Ba6SrZrB6O18 (11-20) surface (R-3) by DFT (r2SCAN) -> semilocal EA -0.80 eV, semilocal ionization energy 3.89 eV